First-principles data

compound, symmetry, method, remark, net moment [μB per atom]
trigonal Tl2Zr4N3 (thallium zirconium nitride), P-3m1, r2SCAN meta-GGA, -, 0.00
Ce3ThO8, Pm-3m, r2SCAN meta-GGA, -, 0.00
cubic MgPtTe (magnesium platinum telluride), F-43m, r2SCAN meta-GGA, -, 0.00
monoclinic Mg3Zr4N7 (magnesium zirconium nitride), C2/m, r2SCAN meta-GGA, -, 0.00
trigonal Mg5Ti2Nb2C3O6, P-3m1, r2SCANh, -, 0.00
TaFe2Cu3, P6/mmm, DFT (PBEsol), -, 0.00
monoclinic SbP6, C2/m, r2SCAN+rVV10, -, 0.00
rhombohedral ScMoO3 (scandium molybdenum oxide), R-3, r2SCAN+U, -, 0.00
trigonal Y2O2Se (yttrium oxyselenide), P-3m1, r2SCAN+rVV10, -, 0.00
tetragonal Pd3As (palladium arsenide), I-4, B3LYP, -, 0.00
Mg6PdTe35O78, P1, r2SCAN meta-GGA, -, 0.00
orthorhombic BeZn2Si3As6, Fdd2, r2SCAN meta-GGA, -, 0.00
CuReO4, I41/a, r2SCAN+U+rVV10, -, 0.00
ThP2O7, R-3, r2SCAN meta-GGA, -, 0.00
rhombohedral Sn7Ge24MoTe32, R3m, r2SCAN+rVV10, -, 0.06
Ti4PbC3, R-3m, r2SCAN meta-GGA, -, 0.00
orthorhombic Cu5HgV2O12 (copper mercury vanadium oxide), Pnn2, r2SCAN meta-GGA, the magnetic order is undecided, 0.00
Sr2ScO2(BO3), Ima2, HSEsol, -, 0.00
orthorhombic (CH4)(S8), Imm2, r2SCAN+rVV10, -, 0.00
YCu3Al4O12, Im-3, r2SCAN meta-GGA, -, 0.00
MgSO4, R-3c, r2SCAN meta-GGA, -, 0.00
tetragonal MgC2 (magnesium dicarbide), P42/mnm, r2SCAN+rVV10, -, 0.00
BaZrP2, R-3m, r2SCAN meta-GGA, -, 0.00
triclinic (H3O)Ti2O3(HF)F3·2H2O, P-1, r2SCAN+rVV10, -, 0.00